Simulation summary

| formula | system | method | remark | result |
|---|---|---|---|---|
| free pair of neutral helium and iodine atoms | lowest-energy state found, with respect to the isolated atoms | scalar-relativistic CCSD(T) | not checked against measurements | interaction energy (0.1 Å apart) 7089.9 eV; interaction energy (0.125 Å apart) 4905.1 eV; interaction energy (0.15 Å apart) 3589.4 eV; interaction energy (0.2 Å apart) 2149.0 eV; interaction energy (0.25 Å apart) 1384.8 eV; interaction energy (0.3 Å apart) 926.2 eV |
| free pair of neutral gallium and krypton atoms | lowest-energy state found, with respect to the isolated atoms | scalar-relativistic CCSD(T) | not checked against measurements | interaction energy (0.8 Å apart) 329.8 eV; interaction energy (0.9 Å apart) 201.7 eV; interaction energy (1 Å apart) 129.6 eV; interaction energy (1.1 Å apart) 86.20 eV; interaction energy (1.2 Å apart) 58.43 eV; interaction energy (1.3 Å apart) 40.00 eV |